Calculated properties

Mg2GeSiN4 (Pmn21) | r2SCAN+rVV10 | G 92 GPa | Young's modulus (Y) 234 GPa
Y3As2Te (P-3m1) | r2SCAN+rVV10 | G 52 GPa | Young's modulus (Y) 127 GPa
Ti3SnO8 (Immm) | DFT (r2SCAN) | G 110 GPa | Young's modulus (Y) 285 GPa
DyOF (R-3m) | DFT (r2SCAN) | G 73 GPa | Young's modulus (Y) 189 GPa
V2AgN (P63/mmc) | DFT (r2SCAN) | G 87 GPa | Young's modulus (Y) 219 GPa
PdInSn2 (Cmce) | r2SCAN+rVV10 | G 35 GPa | Young's modulus (Y) 92 GPa
Ruddlesden-Popper Ca2MnO4 (I41/acd) | DFT (r2SCAN) | G 85 GPa | Young's modulus (Y) 217 GPa
AcIr2Ge2 (P4/nmm) | DFT (r2SCAN) | G 57 GPa | Young's modulus (Y) 151 GPa
Cs4BaI5 (I4/m) | DFT (r2SCAN) | G 4 GPa | Young's modulus (Y) 11 GPa
Gd2Ni2O5 (C2/c) | DFT (r2SCAN) | G 62 GPa | Young's modulus (Y) 164 GPa
Ca3Mg2Zn9 (Immm) | DFT (r2SCAN) | G 34 GPa | Young's modulus (Y) 84 GPa
KSi3As3 (Pbam) | DFT (r2SCAN) | G 21 GPa | Young's modulus (Y) 51 GPa
Ba4Au3Ga (Pmm2) | r2SCAN+rVV10 | G 12 GPa | Young's modulus (Y) 32 GPa
Sc3Ge4 (Cmcm) | DFT (r2SCAN) | G 58 GPa | Young's modulus (Y) 144 GPa
LaScGe2O7 (P21/c) | DFT (r2SCAN) | G 49 GPa | Young's modulus (Y) 128 GPa
Mg3BN3 (P63/mmc) | DFT (r2SCAN) | G 41 GPa | Young's modulus (Y) 110 GPa
DyCu2Al (P63/mmc) | DFT (r2SCAN) | G 43 GPa | Young's modulus (Y) 113 GPa
chalcopyrite ZnSnSb2 | r2SCAN+rVV10 | G 27 GPa | Young's modulus (Y) 69 GPa
Y4Te7 (C2/m) | r2SCAN+rVV10 | G 22 GPa | Young's modulus (Y) 57 GPa
Sc2O (I41/amd) | r2SCAN+rVV10 | G 76 GPa | Young's modulus (Y) 190 GPa
Na3TlFe2O6 (C2/m) | r2SCAN+U | G 61 GPa | Young's modulus (Y) 155 GPa
TaFeGe (Pnma) | DFT (r2SCAN) | G 87 GPa | Young's modulus (Y) 225 GPa
monazite-type CaSeO4 (P21/c) | r2SCAN+rVV10 | G 36 GPa | Young's modulus (Y) 94 GPa
MgTi3N4 (R-3m) | DFT (r2SCAN) | G 183 GPa | Young's modulus (Y) 443 GPa